{"compound": "Nb3Au", "space_group": "Pm-3n", "system": "-3.6% biaxial strain in the (001) plane", "method": "PBEsol", "density of states within about 0.2 eV of the Fermi energy [states/eV per atom]": 1.321, "E(ε) − E(0) [meV/atom]": 63.46, "avg. in-plane stress (+ = tension) [GPa]": -17.43}